Simulation summary

Formula; Space group; Case; Theory; Remark; Result
CH3NHCHCH2 adsorbed on Ni(111); -; -; rev-vdW-DF2; this method missed its lab check; "energy of adsorption (negative = exothermic) -1.54 eV; formation energy relative to CH4(g), NH3(g) and H2(g) 2.06 eV"
4H-CSi; P6_3mc, no. 186; Co interstitial, 4H polytype, charge +1, spin 1, about C3v symmetry, nucleus: Si with 4 C at 1.87 to 1.88 Å, 3.96 Å from the atom with the most spin, mean of 3 alike; r2SCAN on HSE06 geometries; the isotropic part lacks core polarization; "isotropic HFCC of ²⁹Si -18.9 MHz; anisotropic part b of the silicon-29 hyperfine interaction (where A∥ = a + 2b) -2.12 MHz"